Simulation summary

rhombohedral Li2MnO6W (R3) by r²SCAN+U => magnetic moment 0.00 Bohr magnetons per atom
Gd2CoAl4Sn2 (I4/mmm) by DFT-r2SCAN => magnetic moment 0.00 Bohr magnetons per atom